Formula & Space group & Case & Method & Remark & Result \\
\hline
monoclinic LiTlHPO$_{3}$ & C2 & hole carriers & HSE06 with spin–orbit coupling & - & Seebeck coefficient at 900 K and a carrier concentration of 1e+18 cm⁻³ 806 μV/K; Seebeck coefficient at 900 K and a carrier concentration of 1e+19 cm⁻³ 608 μV/K; Seebeck coefficient at 900 K and a carrier concentration of 1e+20 cm⁻³ 409 μV/K; Seebeck coefficient at 900 K and a carrier concentration of 1e+21 cm⁻³ 210 μV/K \\
loellingite FeAs$_{2}$ & - & n-type conduction & HSE06 with spin–orbit coupling & - & Seebeck coefficient at 900 K and a carrier concentration of 1e+18 cm⁻³ -725 μV/K; Seebeck coefficient at 900 K and a carrier concentration of 1e+19 cm⁻³ -541 μV/K; Seebeck coefficient at 900 K and a carrier concentration of 1e+20 cm⁻³ -345 μV/K; Seebeck coefficient at 900 K and a carrier concentration of 1e+21 cm⁻³ -169 μV/K \\
monoclinic C$_{8}$H$_{4}$K$_{2}$O$_{4}$ & P2$_{1}$/c & n-type conduction & r2SCAN with spin–orbit coupling & The electrons are so heavy that they may hop rather than move in bands, which the calculation assumes & Seebeck coefficient at 900 K and a carrier concentration of 1e+18 cm⁻³ -761 μV/K; Seebeck coefficient at 900 K and a carrier concentration of 1e+19 cm⁻³ -562 μV/K; Seebeck coefficient at 900 K and a carrier concentration of 1e+20 cm⁻³ -363 μV/K; Seebeck coefficient at 900 K and a carrier concentration of 1e+21 cm⁻³ -160 μV/K \\
rhombohedral potassium cadmium arsenide (KCd$_{4}$As$_{3}$) & R$\bar{3}$m & n-type conduction & r2SCAN with spin–orbit coupling & The undoped crystal's own electrons and holes change the coefficient by 10 μV/K or more up to 10¹⁹ per cm³ at 300 K, up to 10¹⁹ at 600 K and up to 10¹⁹ at 900 K, and the second set's often at heavier doping and lower temperature too. Those values hang on the gap, and on giving electrons and holes the same relaxation time. r2SCAN usually makes a gap too narrow & Seebeck coefficient at 900 K and a carrier concentration of 1e+18 cm⁻³ -74 μV/K; Seebeck coefficient at 900 K and a carrier concentration of 1e+19 cm⁻³ -83 μV/K; Seebeck coefficient at 900 K and a carrier concentration of 1e+20 cm⁻³ -85 μV/K \\
monoclinic AlNbO$_{4}$ & - & n-type conduction & r2SCAN with spin–orbit coupling & - & Seebeck coefficient at 900 K and a carrier concentration of 1e+18 cm⁻³ -765 μV/K; Seebeck coefficient at 900 K and a carrier concentration of 1e+19 cm⁻³ -566 μV/K; Seebeck coefficient at 900 K and a carrier concentration of 1e+20 cm⁻³ -369 μV/K; Seebeck coefficient at 900 K and a carrier concentration of 1e+21 cm⁻³ -181 μV/K \\
triclinic bismuth niobium oxide (BiNbO$_{4}$) & P$\bar{1}$ & hole carriers & r2SCAN with spin–orbit coupling & - & Seebeck coefficient at 900 K and a carrier concentration of 1e+18 cm⁻³ 703 μV/K; Seebeck coefficient at 900 K and a carrier concentration of 1e+19 cm⁻³ 504 μV/K; Seebeck coefficient at 900 K and a carrier concentration of 1e+20 cm⁻³ 307 μV/K; Seebeck coefficient at 900 K and a carrier concentration of 1e+21 cm⁻³ 115 μV/K \\
hexagonal Lu-Cu-Sn compound LuCuSn & P6$_{3}$mc & n-type conduction & HSE06 with spin–orbit coupling & - & Seebeck coefficient at 900 K and a carrier concentration of 1e+18 cm⁻³ -26 μV/K; Seebeck coefficient at 900 K and a carrier concentration of 1e+19 cm⁻³ -26 μV/K; Seebeck coefficient at 900 K and a carrier concentration of 1e+20 cm⁻³ -26 μV/K; Seebeck coefficient at 900 K and a carrier concentration of 1e+21 cm⁻³ -25 μV/K \\
beta-Bi$_{2}$O$_{3}$ & - & n-type conduction & r2SCAN with spin–orbit coupling & - & Seebeck coefficient at 900 K and a carrier concentration of 1e+18 cm⁻³ -514 μV/K; Seebeck coefficient at 900 K and a carrier concentration of 1e+19 cm⁻³ -318 μV/K; Seebeck coefficient at 900 K and a carrier concentration of 1e+20 cm⁻³ -141 μV/K \\
hexagonal aluminum vanadium oxide (AlVO$_{4}$) & P6$_{3}$mc & n-type conduction & HSE06 with spin–orbit coupling & - & Seebeck coefficient at 900 K and a carrier concentration of 1e+18 cm⁻³ -818 μV/K; Seebeck coefficient at 900 K and a carrier concentration of 1e+19 cm⁻³ -620 μV/K; Seebeck coefficient at 900 K and a carrier concentration of 1e+20 cm⁻³ -421 μV/K; Seebeck coefficient at 900 K and a carrier concentration of 1e+21 cm⁻³ -223 μV/K \\
triclinic C$_{14}$H$_{24}$Ag$_{2}$F$_{4}$O$_{4}$S$_{4}$ & P$\bar{1}$ & hole carriers & r2SCAN with spin–orbit coupling & - & Seebeck coefficient at 900 K and a carrier concentration of 1e+18 cm⁻³ 738 μV/K; Seebeck coefficient at 900 K and a carrier concentration of 1e+19 cm⁻³ 540 μV/K; Seebeck coefficient at 900 K and a carrier concentration of 1e+20 cm⁻³ 341 μV/K; Seebeck coefficient at 900 K and a carrier concentration of 1e+21 cm⁻³ 140 μV/K \\
orthorhombic SrAg$_{2}$SiSe$_{4}$ & I222 & hole carriers & r2SCAN with spin–orbit coupling & The undoped crystal's own electrons and holes change the coefficient by 10 μV/K or more up to 10¹⁸ per cm³ at 900 K, and the second set's often at heavier doping and lower temperature too. Those values hang on the gap, and on giving electrons and holes the same relaxation time. r2SCAN usually makes a gap too narrow. HSE06 gives these bands a gap of 0.97 eV & Seebeck coefficient at 900 K and a carrier concentration of 1e+18 cm⁻³ 183 μV/K; Seebeck coefficient at 900 K and a carrier concentration of 1e+19 cm⁻³ 308 μV/K; Seebeck coefficient at 900 K and a carrier concentration of 1e+20 cm⁻³ 140 μV/K \\
epsilon-GaSe & - & hole carriers & HSE06 with spin–orbit coupling & - & Seebeck coefficient at 900 K and a carrier concentration of 1e+18 cm⁻³ 574 μV/K; Seebeck coefficient at 900 K and a carrier concentration of 1e+19 cm⁻³ 376 μV/K; Seebeck coefficient at 900 K and a carrier concentration of 1e+20 cm⁻³ 187 μV/K; Seebeck coefficient at 900 K and a carrier concentration of 1e+21 cm⁻³ 32 μV/K \\